First-principles data

Crystal & Symmetry & System & experimental value & Method & Remark & Result \\
\hline
rhombohedral CdTlP$_3$O$_6$ & R3, no. 146 & - & - & GGA-PBEsol & - & shear modulus (Hill average) 16.44 GPa; Young's modulus (Hill average) 43.29 GPa; elastic constant C11 54.10 GPa; elastic constant C12 26.73 GPa; elastic constant C13 26.89 GPa \\
cotunnite (PbCl2) & Pnma & at 8 GPa & PbCl2 (orthorhombic, Pnma) at ambient pressure: band gap = 4.88 eV (298 K) & HSE06 hybrid DFT & - & calculated band gap 4.45 eV \\
orthorhombic WRuAl$_2$ & Cmcm, no. 63 & - & - & PET-MAD-S 1.6 (machine-learned potential) & - & bulk modulus 184 GPa \\
trigonal Sc$_2$HfIr$_2$ & P$\bar{3}$m1, no. 164 & +1.5% [11$\bar{2}$0] uniaxial strain & - & r2SCAN meta-GGA & - & density of states within about 0.2 eV of the Fermi level 0.560 states/eV per atom; energy relative to the unstrained cell 1.989 meV/atom; uniaxial stress, positive in tension 2.106 GPa \\
Y2RhNi & P4/mmm & - & - & HSE06 hybrid DFT & - & mean Fermi velocity 6.504 10⁵ m/s; shear modulus (Hill average) 36.26 GPa; Young's modulus (Hill average) 96.98 GPa; elastic constant C11 149.5 GPa; elastic constant C12 72.85 GPa; elastic constant C13 74.29 GPa \\
hexagonal TiAuAl & P$\bar{6}$2m, no. 189 & same cell size and shape as TiIrAl & - & GGA-PBEsol & - & resistivity at 300 K 120.3 μΩ cm \\
trigonal SbGa$_3$P$_4$ & P3m1, no. 156 & - & - & GGA-PBEsol & - & formation energy -0.13 eV/atom \\
Zn2GeSiN4 & Pm & - & - & SG4 & - & calculated band gap 0.58 eV \\
MgInZr8Au2 & I4/mmm & - & - & r2SCAN meta-GGA & without LO-TO splitting & highest zone-center phonon 259 cm-1 \\
monoclinic AsSeCl & C2/m, no. 12 & pressurized to 2 GPa & - & PET-MAD-S 1.6+D3(BJ) (machine-learned potential) & - & volume 22.9 Å³/atom \\
tetragonal CsCuC$_2$ & P4/mmm, no. 123 & - & - & PET-OMat-S (machine-learned potential) & - & formation energy 0.21 eV/atom \\
monoclinic aluminium vanadate & P2/c, no. 13 & - & - & HSE12s & - & calculated band gap 3.14 eV \\